Simulation summary

SnAg<sub>3</sub>Mg (space group No. 63) was studied in r2SCAN (remark: metallic, and in good metals electrons carry most of the heat), where its κ<sub>e</sub> (Wiedemann–Franz, 300 K) equals 60 W/m·K, its K/μ equals 3.86, its longitudinal sound velocity equals 3.58 km/s, its transverse sound velocity equals 1.57 km/s, its mean acoustic wave velocity equals 1.77 km/s, its T<sub>Debye</sub> equals 198 K and its minimum lattice thermal conductivity equals 0.53 W/m·K. Within r2SCAN, Ga<sub>2</sub>ZnRuLa (space group No. 123) is found to have a CIELAB lightness of 72, a CIELAB a* of -3, a CIELAB yellow-blue coordinate b* of 0.00 and a metric chroma C*<sub>ab</sub> of 3. RhCdRbBr<sub>6</sub> (space group No. 149) was studied in r2SCAN+rVV10, where its V/N equals 33.4 Å^3/atom. MgCu2Si2 (space group I4/mmm) was studied in r2SCAN, where its imaginary part of the interband dielectric function at 0.5 eV equals 28, its imaginary part of the interband dielectric function at 0.75 eV equals 20, its imaginary part of the interband dielectric function at 1 eV equals 20, its imaginary part of the interband dielectric function at 1.25 eV equals 13, its imaginary part of the interband dielectric function at 1.5 eV equals 9.6 and its imaginary part of the interband dielectric function at 2 eV equals 13. Within r2SCAN, Mg5In4Ga (space group P4/mmm) is found to have a gallium electric field gradient (V<sub>zz</sub>) of -3.28 ×10²¹ V/m², an electric field gradient asymmetry η at the gallium nucleus of 0.00, a magnitude of C<sub>Q</sub>(Ga) of 13.6 MHz and a highest Ga NQR frequency of 6.79 MHz. Within r2SCAN, Ga<sub>2</sub>Ca<sub>3</sub>Ge<sub>4</sub>O<sub>14</sub> (space group No. 5) is found to have a slope of E<sub>g</sub> versus pressure of 54.3 meV/GPa, a computed V(dE_g/dV) of -6.34 eV, a computed hydrostatic deformation potential of the lowest direct gap (dE/d ln V) of -5.72 eV and a bulk modulus of elasticity of 117 GPa. Rb<sub>2</sub>N<sub>3</sub>I (space group No. 127) was studied in r2SCAN+rVV10 shifted to the HSE06 gap, where its static refractive index n(0) equals 1.77, its high-frequency dielectric constant equals 3.13, its n(589 nm) equals 1.81, its birefringence in the long-wavelength limit equals 0.188, its birefringence Δn at 589 nm equals 0.209 and its Abbe's number equals 29. Ca2PdPt3Sn4 (space group P-4m2) was studied in r2SCAN, where its real part of the dielectric function at 633 nm equals -11 and its absorptive part ε<sub>2</sub> of the complex permittivity for 633 nm light equals 12. Within r2SCAN+rVV10, 2H-NbS<sub>2</sub> (space group No. 194) is found to have a σ<sub>abs</sub>/V for a small spherical nanoparticle in water at λ = 400–700 nm of 23 μm²/μm³ and a σ<sub>abs</sub>/V for a small spherical nanoparticle in water at λ = 700–1350 nm of 8.0 μm²/μm³. La3BiAs (space group Pnma) was studied in r2SCAN+rVV10, where its magnitude of C<sub>Q</sub>(As) equals 35.4 MHz and its highest As NQR frequency equals 18.1 MHz. Within r2SCAN, TiNbAl2 (space group P4/mmm) is found to have a Ti 3d orbital occupancy per atom of 2.9, a titanium 3d band centre (filled states only, Fermi level at zero) of -1.56 eV, a Nb 4d orbital occupancy per atom of 4.5, a niobium 4d band centre (filled states only, Fermi level at zero) of -2.08 eV, an Al 3p orbital occupancy per atom of 2.3 and an aluminum 3p band centre (filled states only, Fermi level at zero) of -3.19 eV. Within r2SCAN, fluorite NpO<sub>2</sub> is found to have a modulus of rigidity (G) of 69.5 GPa, a Young's modulus (Y) of 188 GPa, a Poisson ratio of 0.35, a ρ of 11.2 g/cc, a bulk modulus of elasticity of 212 GPa and a universal elastic anisotropy index of 1.8. Experiment gives it a density of 11.1 g/cm³ (fluorite) and a bulk modulus of 200 GPa. Ti4NiBi2 (space group I4/mcm) was studied in r2SCAN, where its unsigned on-site spin magnetic moment (Ti, w/ SOC) equals 0.50 μ_B. GaAg<sub>3</sub>Sr (space group No. 107) was studied in r2SCAN, where its Sr 4d PDOS at E<sub>F</sub> (states/eV/Sr atom) equals 0.49, its Ag 4d PDOS at E<sub>F</sub> (states/eV/Ag atom) equals 0.053, its Ga 4s PDOS at E<sub>F</sub> (states/eV/Ga atom) equals 0.069 and its Ga 4p PDOS at E<sub>F</sub> (states/eV/Ga atom) equals 0.90. HfNbZn4 (space group F-43m) was studied in r2SCAN, where its reflectance at a wavelength of 450 nm equals 45 %, its reflectance at a wavelength of 550 nm equals 50 %, its reflectance at a wavelength of 633 nm equals 50 % and its reflectance at a wavelength of 650 nm equals 50 %. Within r2SCAN, Y2RhIrIn4 (space group Amm2) is found to have a mean Bader effective charge Q<sub>B</sub> of Y of 1.69 e, a mean Bader effective charge Q<sub>B</sub> of Rh of -1.41 e, a mean Bader effective charge Q<sub>B</sub> of Ir of -1.77 e and a mean Bader effective charge Q<sub>B</sub> of In of -0.05 e.